1. NaPbScO4 (Pmc21): r2SCAN meta-GGA ΔE_f -2.21 eV per atom
2. Mn5SiB2 (I4/mcm): r2SCAN meta-GGA ΔE_f -0.35 eV per atom
3. pyrochlore Sc2Si2O7 (Fd-3m): r2SCAN meta-GGA ΔE_f -3.37 eV per atom
4. Zr3Ge2 (P4/mbm): r2SCAN meta-GGA ΔE_f -0.89 eV per atom
5. Li2CaSiS4 (I-42m): r2SCAN meta-GGA ΔE_f -1.52 eV per atom
6. brizziite (NaSbO3): r2SCAN+rVV10 ΔE_f -1.84 eV per atom
7. Nb7V (I4/mmm): r2SCAN meta-GGA ΔE_f 0.02 eV per atom
8. NiPtSn2 (P-3m1): r2SCAN meta-GGA ΔE_f -0.43 eV per atom
9. Ni3InSn2 (P6/mmm): r2SCAN meta-GGA ΔE_f -0.24 eV per atom
10. Na3BS3 (C2/c): r2SCAN meta-GGA ΔE_f -1.13 eV per atom
11. perovskite InCrO3: r2SCAN+U ΔE_f -2.12 eV per atom
12. alpha-MnMoO4-type CrVO4: r2SCAN+U ΔE_f -2.35 eV per atom
13. HfVI6 (P-31m): r2SCAN+D4 ΔE_f -0.99 eV per atom
14. FeSbO4 (I41md): HSE06 hybrid DFT ΔE_f -1.55 eV per atom
15. HgPdTeO6 (P-31c): r2SCAN+rVV10 ΔE_f -0.80 eV per atom
16. Na4(O2)3 (R3c): r2SCAN meta-GGA ΔE_f -0.99 eV per atom
17. Pr2Mn3CoGe4 (P-4m2): r2SCAN meta-GGA ΔE_f -0.60 eV per atom
18. elpasolite Rb2KScF6 (Fm-3m): r2SCAN meta-GGA ΔE_f -3.56 eV per atom
19. ScGeSe3 (R-3): HSE06+D3 ΔE_f -1.12 eV per atom
20. FeIr (Pm-3m): r2SCAN meta-GGA ΔE_f -0.20 eV per atom
21. Mn3Ni (I4/mmm): revTPSS ΔE_f -0.08 eV per atom
22. LiPtZn3 (Cmcm): r2SCAN meta-GGA ΔE_f -0.47 eV per atom
23. Ti3Nb3Sn2 (R32): r2SCAN meta-GGA ΔE_f -0.28 eV per atom
24. Mo4O11 (Pc): r2SCAN+U ΔE_f -1.93 eV per atom [observed: Mo4O11 (mP60, P21/c): formation enthalpy -2834 kJ/mol (single crystal, 298.15 K, derived from peritectic phase equilibrium)]